DFT results

| formula | theory | result |
|---|---|---|
| Pb(111) on YPO4(100) (zircon structure) | r2SCAN+rVV10 with HSE06 band edges | n-type Schottky barrier 3.38 eV |
| Ni3Si on ZnO(0001) | r²SCAN | interfacial energy 1.66 J/m² |